[r2SCAN] tetragonal Mg2AgGaSe4(100) (space group I-42m, tetragonal), thickness t = 11.9 Å: surface energy = 0.75 J/m2
[r2SCAN] tetragonal Ti2Ir(100) (space group I4/mmm, tetragonal), thickness t = 6.1 Å: surface energy = 2.78 J/m2